Simulation summary

Crystal  Symmetry  System  Method  Remark  Result
[Co(CH2N5)2(H2O)4](aq) ⇌ [Co(CH2N5)2(OH)(H2O)]⁻(aq) + 2 H2O + H⁺(aq)  -  ligand, in any protonation state: 5-aminotetrazolate  PBE0-D3(BJ)/SMD//B3LYP-D4 with no outer waters and a literature proton hydration energy  the same calculation in ωB97M-V/SMD missed its lab check; the method's mean absolute error on like measurements is 4.1 log units  acid ionization constant (pK_a) at 25 °C 8.5
B1 PbSe  -  Cr dopant on a Pb site (Cr_Pb)  r2SCAN+rVV10  this charge state isn't settled  nearest-neighbour Cr–Se distance, charge state +1 2.62 Å; magnitude of the Cr displacement from its lattice site for defect charge +1 0.01 Å; nearest-neighbour Cr–Se distance, charge state 0 2.71 Å; magnitude of the Cr displacement from its lattice site for defect charge 0 0.03 Å
the reaction SiH2I2* → SiHI2* + H* on Si-terminated PtSi(011) (axes b < a < c) precovered with 6.3 I per nm²  -  1.58 nm² cell  rev-vdW-DF2  this method missed its lab check on clean surfaces' barriers  ETS − E(gas-phase reactant) 1.43 eV
oxygen-vacancy–hydrogen complex near the interface of an amorphous HfO2 film on amorphous Al2O3  -  0.1 Å into the amorphous Al2O3 from interface 1  r²SCAN  one site in one model; the passivant doesn't stay bonded at the defect; its depth differs with its charge; the same calculation in HSE06 missed its lab check  E(+3/+1) − EV, with EV of amorphous HfO2 2.62 eV
initially bare cubic TaN(100), then modified (added F: 1.3 per nm²)  -  recoil ejection of F from the surface, kick along the outward normal to the F atom, which has 1 F-Ta bond to the surface and is outermost, 0.77 nm² cell at 0 K, one trajectory after a recoil of 6.29 eV  r2SCAN molecular dynamics  the fragment may still share charge with the slab where its flight was stopped  normal kinetic energy of the F atom at 7 fs 5.01 eV; normal kinetic energy of the F atom at 15.13 fs 3.57 eV; normal kinetic energy of the F atom at 23.03 fs 2.72 eV; normal kinetic energy of the F atom at 33.92 fs 2.12 eV; normal kinetic energy of the F atom at 46.02 fs 1.79 eV
bare tetragonal SrTiO3(001), TiO2-ended  -  ordered monolayer of the carboxylic acid C7H6O2 (R-COOH → RCOO* + H*, R = phenyl, H* on a surface anion), 4.95 molecules per nm², 3 per cell  optB88-vdW on rev-vdW-DF2 geometries  not checked against measurements  reaction energy per molecule relative to the uncoated surface and gas-phase molecules (negative = favorable) -2.31 eV
amorphous Ga-Zn oxide (Ga:Zn = 1:5)  -  O atom (bonded to 5 Zn; 3.15 Å from the defect) at an O vacancy with one H 2.1 Å away (charge -1; as H on metal; the missing O was bonded to 1 Ga and 2 Zn; the metals nearest to the vacant site are Ga at 1.4 Å, Zn at 1.7 Å, Zn at 1.7 Å, Zn at 2.9 Å and Ga at 3.2 Å)  r²SCAN  such values missed their lab check; a learned potential made the glass; metals trap two of the electrons, and in HSE06 such forms are almost never as stable as charge +1  ¹⁷O quadrupolar coupling constant C_Q -1.11 MHz; electric-field-gradient (EFG) asymmetry η 0.69
ordered Hf0.5Zr0.5O2  Pc, monoclinic  Al–La complex (Al_Hf–La_Hf), polar orthorhombic phase, Hf and Zr in alternate (001) planes, charge -2  r²SCAN  such values missed their lab check  O 1s BE(defective) − BE(pristine), initial state only, single atom, higher-valued of 2 kinds of site at 4.0 Å from the defect centre -0.48 eV; initial-state chemical shift of the oxygen 1s binding energy for one atom 4.1 Å from the centre of the defect, referenced to the perfect lattice -0.53 eV
gaseous AlMe2(iPr-amd)  -  name: (N,N'-diisopropylacetamidinato)dimethylaluminium  ωB97M-V//ωB97X-D3(BJ)  the ion is at best metastable  root-mean-square radius of the excess electron's orbital at the optimized anion geometry 2.0 Å
the reaction Al(CH3)3Cl* → Al(CH3)3* + Cl* on Al-terminated Al3Ta(110) precovered with 8.6 C per nm²  -  1.4 nm² cell  rev-vdW-DF2  this method missed its lab check on clean surfaces' barriers; the surface itself rearranges; the layer rearranges into a lower form than its reference; the layer has a lower arrangement that the search missed; counts from the reactant's rearranged layer; may include a further rebuilding of the surface  barrier height from the adsorbed reactant to the transition state 0.45 eV
amorphous oxide of In and Ga in the atomic ratio 1:1  -  In atom (bonded to 6 O; to 5 O without the defect; 2.86 Å from the defect) at interstitial H (charge -1; as a hydroxyl; nearest metals Ga at 2.3 Å, Ga at 2.5 Å, In at 2.6 Å, Ga at 2.6 Å and In at 2.9 Å)  r²SCAN  such values missed their lab check, which had only other elements; a learned potential made the glass; metals trap two of the electrons, and in HSE06 such forms are almost never as stable as charge +1; includes a lasting rearrangement of the glass; the sign means little, as η is near 1  C_Q(¹¹⁵In) 179 MHz; electric-field-gradient (EFG) asymmetry η 0.95
amorphous oxide of In and Zn in the atomic ratio 1:2  -  In atom (bonded to 5 O at 2.10 to 2.18 Å), defect-free, quenched sample 4  LAK on r2SCAN geometries  such values missed their lab check, which had only other elements; a learned potential made the glass  C_Q(¹¹⁵In) 229 MHz
bare anatase TiO2(101)  -  C atom (in C3H7O; bonded to 3 H and C; one of 2 alike) of the adsorbed product of the step Ti(OiPr)4 → Ti(OiPr)3* + OiPr*, coverage 0.86 per nm²  r2SCAN on r2SCAN+rVV10 geometries  the product may have lower forms  ground-state q_Bader(C) 0.05 e; final-state partial charge on C from Bader analysis, including the charge of the core hole -1.10 e; adsorbate Bader electron gain in the core-hole state (overstates charge transfer) 0.18
solid Li2(diglyme)(hfac)2(H2O)  -  molecular crystal, space group P-1, 2 formula units per primitive cell, an ordered model of a disordered crystal  r2SCAN+rVV10//rev-vdW-DF2  the same calculation in rev-vdW-DF2 missed its lab check on differences between like compounds; melting and decomposition are ignored; a very soft mode may overstate the entropy and pressure  log10 of the vapor pressure in Pa at 25 °C -12.6; log10 of the vapor pressure in Pa at 150 °C -2.7; log10 of the vapor pressure in Pa at 200 °C -0.2; log10 of the vapor pressure in Pa at 250 °C 1.8; solid–vapour equilibrium temperature at 1 Torr 534 K
As2Se3  C2/m, monoclinic  interstitial Ta atom (Ta_i)  r2SCAN+rVV10 with HSE06 band edges  a lower state may be missing; the guest may have taken a host atom's site; a charge may not be stable; a further charge may be stable; this method missed its lab check  highest stable charge q 5 e
AlN(10-10) fully covered with Al–OH and N–H groups (one adsorbate per top-layer Al or N)  -  band of the C-H stretch of CH3 bonded to N (the highest in wavenumber of 3 such; one mode per cell) at the reacting site after the step O-H* + Hf(NMe2)4 → O-Hf(NMe2)3* + HNMe2, 0.9 nm² cell  GGA-PBEsol  the product may have lower forms  bond length averaged over the stretching bonds 1.105 Å
amorphous Hf2Si2O5N2  -  reaction Si-N + HBr → Si-Br + H-N of one molecule with one Si-N bond, at one 1.72 Å bond picked as typical, with the attacked Si bonded to 2 O and 2 N, and the leaving N to 3 Si at angles of 109° and 128° to the bond  r2SCAN+rVV10  this method missed its lab check on reaction energies; a learned potential made the glass; other bonds change too; the search is unsure in glasses with a metal; the molecule splits at another bond first; the attacked bond doesn't fully break  overall reaction energy from the free gas molecule and guest-free glass to the product (negative if downhill) 1.15 eV
AlAs (F-43m) with Te on 1.56% of the As sites (3.4×10²⁰ cm⁻³)  -  periodic array of neutral dopants, at the undoped r2SCAN lattice, no spin-orbit coupling  r²SCAN  not checked against measurements  Fermi energy above the conduction band edge for jellium doping of the pure host to the same electron density 0.219 eV
amorphous In-Ga-Zn-O (In:Ga:Zn = 1:4:1)  -  O atom (bonded to 1 In and 2 Ga at 1.84 to 2.08 Å) (the higher in coupling of 2 such), defect-free, quenched sample 6  r2SCAN with semicore states  such values missed their lab check; a learned potential made the glass  ¹⁷O quadrupolar coupling constant C_Q 6.55 MHz
amorphous In-Ga-Zn oxide (In:Ga:Zn = 10:1:1)  -  O atom (bonded to 4 In; 3.69 Å from the defect) at an O vacancy (charge +2; the missing O was bonded to 4 In; nearest metals In at 2.1 Å, In at 2.2 Å, In at 2.5 Å, In at 2.6 Å and Zn at 3.4 Å)  LAK on r2SCAN geometries  such values missed their lab check; a learned potential made the glass  ¹⁷O quadrupolar coupling constant C_Q 1.90 MHz
rutile O2Sn  -  migration of the Ag interstitial, path: the lowest for long-range travel along one line, charge +2  GGA-PBEsol  the supercell may bias an open shell's anisotropy; not checked against measurements  lowest principal value of the elastic dipole difference, saddle point minus orientation-averaged ground state (positive = expansive) -1.8 eV; intermediate principal component of the activation elastic dipole, saddle point minus orientation-averaged ground state (positive if it expands the crystal) -0.6 eV; largest principal value of the saddle-point elastic dipole tensor relative to the orientationally averaged ground-state dipole tensor (positive for lattice expansion) -0.6 eV
InGaZnO4 (amorphous, quench rate = 3 K/ps)  -  In atom (bonded to 5 O at 2.04 to 2.26 Å), defect-free, quenched sample 6  LAK on r2SCAN geometries  such values missed their lab check, which had only other elements; a learned potential made the glass  C_Q(¹¹⁵In) 102 MHz
ZrO2 (polar orthorhombic, No. 29) doped with Mg and W on 6.25% and 6.25% of the cation sites respectively  -  stress-free, one quasi-random Zr28Mg2W2O64 cell  GGA-PBEsol  -  orientationally averaged static dielectric constant, clamped cell 27.3; clamped static relative permittivity along a (long axis) 22.9; b-axis static k value at fixed strain 29.6; ε33^S (static, polar axis c) 29.3
a single Nb adatom on Cu(110)  -  -  RPBE  the same calculation in r2SCAN+rVV10 missed its lab check on barriers; the adatom is metastable, as it's lower once it enters or rearranges the surface; functionals disagree on its spin  lowest-barrier direction's hop activation energy 0.147 eV; adatom migration barrier for hopping in the second most favourable direction 1.651 eV; barrier for replacement of a surface-layer atom by the adatom (exchange process) 0.109 eV